{"formula": "Sb₂Te₂Se(0001)/Ac₂O₃(0001) stack", "xc": "r2SCAN+rVV10", "work of separation [J/m²]": 0.419, "shortest distance across [Å]": 3.61, "interface dipole [eV]": 0.0649}
{"formula": "Ru(101̄0)/Ag₂BaS₂(101̄1) stack", "xc": "r2SCAN+rVV10", "remark": "this method failed a lab check: work of separation", "work of separation [J/m²]": 1.81}
{"formula": "V₂GaC(0001)/La₂SiO₅(100) stack", "xc": "r2SCAN+rVV10", "remark": "this method failed a lab check: work of separation", "work of separation [J/m²]": 1.56}
{"formula": "WC(101̄1)/Cu₃Au(100) stack", "xc": "r2SCAN+rVV10", "work of separation [J/m²]": 3.64, "shortest distance across [Å]": 2.08, "contact potential [eV]": -0.402}
{"formula": "Ta₅N₆(101̄2)/W₂C(010) stack", "xc": "r2SCAN+rVV10", "work of separation [J/m²]": 3.66, "shortest distance across [Å]": 2.03, "contact potential [eV]": -1.30}
{"formula": "P213 PtAl(111) on R-3m Al4C3(0001)", "xc": "r2SCAN+rVV10", "remark": "this method failed a lab check: work of separation", "work of separation [J/m²]": 1.87}
{"formula": "Pm-3m Sc3InN(100) on Pm-3m CsCl(110)", "xc": "r2SCAN+rVV10", "remark": "this method failed a lab check: work of separation", "work of separation [J/m²]": 0.382}
{"formula": "film of Tl(0001) on Ti₂N(110)", "xc": "r2SCAN+rVV10", "work of separation [J/m²]": 2.14, "work of adhesion (at most twice the metal's surface energy) [J/m²]": 0.938, "contact angle [degrees]": 0, "spacing [Å]": 1.66}
{"formula": "BaO(100)/BeS(100) stack", "xc": "r2SCAN+rVV10", "work of separation [J/m²]": 1.51, "shortest distance across [Å]": 1.48, "interface dipole [eV]": -1.85}
{"formula": "Cmce P(010) on I4/mmm CaO2(001)", "xc": "r2SCAN+rVV10", "work of separation [J/m²]": 1.24, "shortest distance across [Å]": 1.50, "interface dipole [eV]": -0.563}
{"formula": "trigonal La₂O₃(0001)/SrIn₂O₄(001) stack", "xc": "r2SCAN+rVV10", "work of separation [J/m²]": 1.27, "shortest distance across [Å]": 2.16, "interface dipole [eV]": 0.597}
{"formula": "NdScO₃(001)/SnO₂(100) stack", "xc": "r2SCAN+rVV10", "work of separation [J/m²]": 2.64, "shortest distance across [Å]": 2.00, "interface dipole [eV]": -2.87}
{"formula": "TlAgTe(100)/MgPdF₆(011̄2) stack", "xc": "r2SCAN+rVV10", "work of separation [J/m²]": 0.650, "shortest distance across [Å]": 2.44, "interface dipole [eV]": -3.29}
{"formula": "Nb₃Te(100)/NiSi(001) stack", "xc": "r2SCAN+rVV10", "work of separation [J/m²]": 3.89, "shortest distance across [Å]": 2.55, "contact potential [eV]": -0.831}
{"formula": "Fd-3m ZnRh2O4(100) on P4/nmm SrHCl(001)", "xc": "r2SCAN+rVV10", "work of separation [J/m²]": 1.14, "shortest distance across [Å]": 2.33, "interface dipole [eV]": 0.121}
{"formula": "SiGe(110)/ScNiBi(110) stack", "xc": "r2SCAN+rVV10", "work of separation [J/m²]": 1.95, "shortest distance across [Å]": 2.25}